Simulation summary

## Ta$_{2}$AsP (Amm2)
DFT (PBE) results
theoretical band gap: 0.0 eV

## TiMoS$_{2}$Se$_{2}$ (P$\bar{6}$m2)
DFT (PBEsol) results
density of states within about 0.4 eV of the Fermi level: 0.366 states/eV per atom

## RuRhAl (I4mm), neutral Rh-on-Ru antisite, 27-atom cell
SCAN results
density of states within about 0.4 eV of the Fermi level: 1.132 states/eV per atom

## HT-LiCoO2(11-20), slab thickness = 8.5 Å
DFT (PBE) results
work function: 4.4 eV
measured: LiCoO2 (R-3m): work function = 4.36 eV (p-type)

## MgZn$_{4}$S$_{5}$ (R3m), (11$\bar{2}$0) slab, t$_{film}$ = 5.7 Å
PET-MAD-S 1.6 (machine-learned potential) results
surface energy: 0.6 J/m2

## ZnSnSb$_{2}$, thin (001)-oriented layer, thickness ≈ 14 Å, P substituted for the outermost Sb
DFT (PBEsol) results
mean distance to the nearest neighbour: 2.742 Å
height between the outermost atoms: 12.54 Å
distance from a replaced site to the nearest atom of the rest of the film: 2.556 Å

## CdI2-type PtSe$_{2}$, neutral interstitial selenium (Se$_{\mathrm{i}}$), 27-atom host supercell, Pt-rich regime
optB88-vdW results
remark: doubtful: it includes the strain energy of another functional's geometry
defect formation energy: 4.8 eV

## MgS, thin (001)-oriented layer, film thickness ~10 Å
DFT (PBE) results
theoretical smallest direct gap: 3.212 eV

## Pd$_{2}$Se$_{3}$S (Pc)
r2SCAN meta-GGA results
remark: doubtful
density of states within about 0.4 eV of the Fermi level: 0.184 states/eV per atom

## TaW$_{2}$C$_{3}$ (Pm)
r2SCAN meta-GGA results
volume: 11 Å³/atom

## Ta$_{3}$Mo$_{2}$ (Fmmm), (0 1 0) slab, t$_{film}$ = 9.2 Å
MACE-MPA-0 (machine-learned potential) results
surface energy: 2.5 J/m2

## Ga$_{3}$As$_{2}$Sb (Imm2), (0 1 0) slab, t$_{film}$ = 18.8 Å
DFT (PBE) results
electron affinity: 4.2 eV

## zinc-blende AlP (F-43m), (110) surface, 17.5 Å film
DFT (PBEsol) results
electron affinity: 4.6 eV

## Cu2CdTiS4 (I-42m), neutral Cd-on-Cu antisite, 32-atom cell
r2SCAN meta-GGA results
remark: doubtful: the moment doesn't fit the electron count, so bands are partly filled on this k-mesh
net spin moment of the cell: 0.780 μB
largest spin moment on one atom: 0.171 μB

## KAgSiO$_{3}$ (C2/c), (0 0 1) slab, t$_{film}$ = 10.0 Å
PBE0@PBE results
electron affinity: 1.1 eV

## LaCeCl$_{6}$ (P$\bar{6}$), neutral interstitial lanthanum (La$_{\mathrm{i}}$), supercell of 24 atoms
DFT (PBEsol) results
remark: doubtful: the moment doesn't fit the electron count, so bands are partly filled on this k-mesh
net spin moment of the cell: 4.967 μB
largest spin moment on one atom: 1.307 μB